Simulation summary

* Nb on Si's site in a stack of amorphous SiO2 between Ru(0001) electrodes with 1.1 more O per nm², 2.5 Å from the electrode's outer plane at interface 1, at a site bonded to 4 O, 10.5×10¹³ per cm²: hybrid DFT (HSE06) (remark: one site in one model; run without spin) number of electrons the electrode gains from the defect, from Bader analysis 0.39, q_B(Nb), the net Bader charge 2.63 e
* oxygen vacancy in Pt(111)/amorphous SiO2/Pt(111) capacitor stack, 3.8 Å from the electrode's outer plane at interface 1, in the amorphous SiO2, at a site bonded to 2 Si, 9.9×10¹³ per cm²: DFT (r2SCAN) (remark: one site in one model) number of electrons the electrode gains from the defect, from Bader analysis 0.00, shortest distance between Si atoms across the vacancy 2.40 Å
* N-for-O substitution in the TiN(001)/a-ZrO2/TiN(001) stack (excess O: 5.2 nm⁻²), 2.0 Å from the electrode's outer plane at interface 1, at a site bonded to 1 Ti + 2 Zr, 8.6×10¹³ per cm²: DFT (r2SCAN) (remark: one site in one model) number of electrons the electrode gains from the defect, from Bader analysis -0.21, minimum bond length at the N atom (N–Ti bond) 1.78 Å, q_B(N), the net Bader charge -1.46 e
* F_O in a-ZrO2 between platinum electrodes with (111) surfaces, 2.4 Å from the electrode's outer plane at interface 1, at a site bonded to 1 Pt + 3 Zr, 9.9×10¹³ per cm²: DFT-PBEsol (remark: one site in one model) number of electrons the electrode gains from the defect, from Bader analysis 0.33, q_B(F), the net Bader charge -0.77 e